Computed values

Crystal, Theory, Remark, Schottky barrier height for electrons [eV], Schottky barrier height for holes [eV]
VB2 on ZnO(0001), r2SCAN with HSE06 band edges, this method failed its lab check, -0.10, 2.60
Ni2Si on ZnO(000-1), r2SCAN with HSE06 band edges, this method failed its lab check, 0.29, 2.21
NiSi2 on AlGaN2(000-1), r2SCAN with HSE06 band edges, this method failed its lab check, 1.03, 3.15
Hf2Cu/diamond (111) Schottky junction, r2SCAN with HSE06 band edges, this method failed its lab check, 3.93, 1.37